Calculated properties

* rhombohedral Pt₂CuIn₄ (space group R-3m): MS-PBEl density of electronic states g(E) within roughly 0.4 eV on either side of the Fermi level 0.436 states/eV per atom
* rhombohedral Te₄O₉ (space group R-3), Te-site Pd (6-fold site), 1/8 substitution: MACE-MPA-0 (machine-learned potential) (remark: doubtful: it includes the strain energy of another functional's geometry) ΔE_sub 4.38 eV
* Cs2Cu2CrTe4 (space group C2/m): GGA-PBEsol calculated VBM–CBM gap 0.00 eV
* tetragonal Rb₂PtBr₂I₄ (space group I4/mmm), Br-site S, 1/8 substitution: SevenNet-0 (machine-learned potential) ΔE_sub 1.42 eV
* hexagonal Sc₂SbBi (space group P6₃/mmc), Sc-site Y, 1/16 substitution: r²SCAN (remark: doubtful) density of electronic states g(E) within roughly 0.4 eV on either side of the Fermi level 0.203 states/eV per atom
* rhombohedral Co₂Pd₃Ni₂ (space group R3m), Co-site Cu (next to 6 Co and 6 Pd), dopant: Cu, 12.5%: r²SCAN density of electronic states g(E) within roughly 0.4 eV on either side of the Fermi level 0.990 states/eV per atom, spin polarization P close to the Fermi level -67.64 %, net magnetic moment of the simulation cell (spin only) 22.29 μ_B, largest atomic spin magnetic moment 2.119 μ_B
* monoclinic ordered Cs₁.₅Rb₀.₅CdPb (space group Pm), Pb-site Tl (site 2 of 2), 1/8 substitution: HSE calculated widest band gap in the vicinity of the Fermi level 0.371 eV, calculated electronic gap between occupied and empty levels 0.371 eV, net magnetic moment of the simulation cell (spin only) 1 μ_B, largest atomic spin magnetic moment 0.128 μ_B
* monoclinic YGaAl₂N₄ (space group Pm), neutral vacancy on the N sublattice (next to 1 Al, 2 Ga and 1 Y), 32-atom supercell: DFT-LDA (remark: doubtful: the moment doesn't fit the electron count, so bands are partly filled on this k-mesh) net magnetic moment of the simulation cell (spin only) 0.773 μ_B, largest atomic spin magnetic moment 0.113 μ_B
* orthorhombic strontium scandate (space group Cmcm), Sr-site K, 1/6 substitution: r²SCAN ΔE_sub 4.78 eV
* MgHfTi2O7 (space group C2), F substituting for O (site 1 of 4), 1 in 21: HSE cell length a 6.340 Å, lattice constant b 8.864 Å, cell length c 5.207 Å, mean dopant–neighbour distance over the 3 closest atoms 2.153 Å, relative change in volume per atom 0.851 %
* monoclinic KZrSe₂F(010) (space group P2₁/m), 5.7-Å-thick slab: HSE calculated VBM–CBM gap 1.58 eV
* tetragonal Sr₄Au₂N (space group I4/mmm), neutral Au antisite on the Sr site (14-fold site), 35-atom supercell: r²SCAN maximum host-atom displacement 0.395 Å
* WVO4 (space group Pbcn), (010) surface, 16.6 Å film: MGGAC (remark: not the ground state; doubtful: the cells may be in different spin or electronic states, so their differences needn't come from the stated change) density of electronic states g(E) within roughly 0.2 eV on either side of the Fermi level 0.191 states/eV per atom, spin polarization P close to the Fermi level 67.55 %
* trigonal Al₃Pt₂ (space group P-3m1): HSE12 mean atomic volume 15.9 Å3/atom
* orthorhombic Ni₃AsS(110) (space group Pmc2₁), 9.5-Å-thick slab: HSE density of electronic states g(E) within roughly 0.2 eV on either side of the Fermi level 0.407 states/eV per atom
* tetragonal SrScSn(100) (space group P4/nmm), 7.2-Å-thick slab: MS1 (remark: doubtful: it includes the strain energy of another functional's geometry) surface energy σ 0.88 J/m^2
* monoclinic NiV₂Se₄(010) (space group C2/m), 6.7-Å-thick slab: r²SCAN+rVV10 (remark: doubtful: it includes the strain energy of another functional's geometry) surface energy σ 0.82 J/m^2
* trigonal Ga₂Al₄P₃As₃ (space group P3m1): HSE calculated widest band gap in the vicinity of the Fermi level 1.933 eV, calculated electronic gap between occupied and empty levels 1.933 eV
* tetragonal ZrIr₄Sn₆(001) (space group I-42m), 4.8-Å-thick slab: GGA-PBEsol surface energy σ 1.27 J/m^2
* monoclinic ordered Sc₀.₃₇₅In₀.₁₂₅Al₀.₅N (space group Cm), neutral vacancy on the Al sublattice (site 2 of 4), 32-atom simulation cell, with respect to the elemental phases: r²SCAN+rVV10 (remark: doubtful: it includes the strain energy of another functional's geometry) ΔEf 8.17 eV
* tetragonal SrLaIr₄Ge₄ (space group P4/mmm), neutral Ir antisite on the Ge site (site 1 of 2), 30-atom simulation cell, with respect to the elemental phases: r²SCAN ΔEf 1.04 eV
* orthorhombic Pd₆CuZn₂ (space group Fmmm), neutral H interstitial, 27-atom supercell: r²SCAN density of electronic states g(E) within roughly 0.4 eV on either side of the Fermi level 0.488 states/eV per atom
* orthorhombic CaPtAs(110) (space group Pmc2₁), 3.9-Å-thick slab: HSE calculated lowest direct band-gap energy E_dir 1.100 eV
* DyHg (space group Pm-3m): LDA (VWN) net magnetic moment μ 2.29 μB/atom